First-principles data

When Ag8CuIn3 (P3m1) is calculated with r²SCAN+SOC, the ΔEf is 0.1 eV/atom. When CSe2 (Pnma) is calculated with PET-OMat-S+D3(BJ) (machine-learned potential), the ΔEf is 0.7 eV/atom. When Mg3Pd4Sn2 (P-3m1) is calculated with HSE06 (remark: doubtful: it includes the strain energy of another functional's geometry), the ΔEf is -0.8 eV/atom. When CrMn2I6 (C2/m) is calculated with rev-vdW-DF2, the ΔEf is -0.6 eV/atom. When KSrHfNbO6 (F-43m) is calculated with PBEsol, the ΔEf is -3.1 eV/atom. Experiment gives WPbO4 (stolzite, I41/a) a formation enthalpy of -268.1 kcal/mol, or -1.938 eV/atom. We ran AM05 on WPbO4 (P213) (remark: doubtful: it includes the strain energy of another functional's geometry) and found that its ΔEf is -1.9 eV/atom. When Fe7Pt (I4/mmm) is calculated with LDA, the ΔEf is 0.0 eV/atom. When KTcBr6 (R-3) is calculated with OFR2 (remark: doubtful: it includes the strain energy of another functional's geometry), the ΔEf is -0.8 eV/atom. When CsRbIrCl4Br2 (I-4m2) is calculated with PET-OMat-S (machine-learned potential), the ΔEf is -1.3 eV/atom. We ran TPSS on Hf4InC2Sb (P-6m2) (remark: doubtful: it includes the strain energy of another functional's geometry) and found that its ΔEf is -0.8 eV/atom. When Hg3ZnS4 (Amm2) (Ima2 order) is calculated with PBEsol, the ΔEf is -0.3 eV/atom. We ran r²SCAN+rVV10 on C10H8I2N2Ni (C2/c) and found that its ΔEf is -0.1 eV/atom.